Calculated properties

Task: estimate the r²SCAN+rVV10 result for a freestanding (101)-oriented Hf0.5Zr0.5O2 thin film 8 cation layers thick, cut from the ferroelectric orthorhombic Pca2_1 phase (polarized along c, alternating planes of hafnium and zirconium, 1 oxygen per 37 Å² of each face exchanged for 2 fluorine apiece) (remark: not checked against measurements; includes the effect of the field from its faces' net charge; the bare film is only metastable; it may have no barrier to the lower form; only metastable).
Answer: reaction energy relative to the bare film per O replaced by 2 F, consuming HF and releasing H2O (negative if favorable) -3.333 eV